Ni23Ge6Se4 (space group Cm, no. 8) by r2SCAN+rVV10 -> heat of formation -0.29 eV/atom
Y4NiS3 (space group P2/c, no. 13) by r²SCAN -> heat of formation -1.79 eV/atom